DFT results

At the r²SCAN+D3(BJ) level, Hg₂MgCl₆ (C2/m) shows an average electron effective mass of 0.46 m_0.
At the SevenNet-l3i5 (machine-learned potential) level, GeTl₂Se₂O₈ (R3̄m) shows an average volume per atom of 17 Å^3/atom.
At the r²SCAN level, Al₃Ni₂Pt₂Co₄Si (Fmm2) (remark: doubtful: the cell isn't fully relaxed) shows an average volume per atom of 14 Å^3/atom.
At the GGA-PBEsol level, CrAlH6 (R-3) shows a lattice constant a of 4.274 Å, a c of 11.71 Å, a ρ of 2.287 g/cm^3 and a mean distance to the closest neighbouring atom of 1.708 Å.
According to WC, Pb₃Sn₂Se₆ (C2) (fixed Sn₂Ge₃Se₆ cell) has a density of states N(E) averaged over approximately E_F ± 0.4 eV of 0.354 states/eV per atom.
According to MACE-MPA-0 (machine-learned potential), A15 Fe (Pm-3n) (+1.2% biaxial strain in the (001) plane) has a lowest zone-center optical phonon frequency (negative if imaginary) of 125.2 cm-1.
At the r²SCAN level, ZnMg₄O₅ (R3̄m) (-1.6% (0001) biaxial strain) shows a computed direct gap E_g,dir of 4.349 eV.
At the HISS level, Cu2HgSiSTe2Se (Cm) shows an average volume per atom of 24 Å^3/atom.
According to SevenNet-l3i5 (machine-learned potential), CuAu₂Mo (P4mm) has an elastic tensor component C44 of 19.57 GPa, a Voigt-Reuss-Hill Poisson ratio ν_VRH of 0.417, an aggregate compressional wave velocity V_P of 3.627 km/s, a S-wave velocity of the polycrystalline material of 1.369 km/s and an elastic Debye temperature θ_D of 183.5 K.
At the GGA-PBEsol level, GeSiO₄ (I4₁md) (under uniaxial strain of +1% in the [110] direction) shows an energy relative to the unstrained structure of 0.598 meV/atom and an axial stress under uniaxial loading (tensile positive) of 2.237 GPa.
According to r²SCAN+rVV10, manganese disulfide (MnS₂) (Pa3̄) has an average volume per atom of 14 Å^3/atom.
At the GGA-PBEsol level, Rb2LiGaF6 (Fm-3m) shows a formation enthalpy of -2.8 eV per atom.
At the HSE level, W4SiC2P (P-6m2) shows a computed band-gap energy of 0.0 eV.
According to r²SCAN, Mg2Cd3Se2Te3 (Imm2) (at 2 GPa) has a lowest zone-center optical phonon frequency (negative if imaginary) of 28.02 cm-1, a relative permittivity ε_r (electronic contribution, averaged over directions) of 5.998 and a mean long-wavelength refractive index of 2.449.
At the HSE level, CaInAlCl4F2 (C2) shows a formation enthalpy of -2.3 eV per atom.
According to SCAN+rVV10, ZrZnIn₂N₄ (Pm) has a reciprocal of the direction-averaged inverse hole effective mass of 0.428 m_0.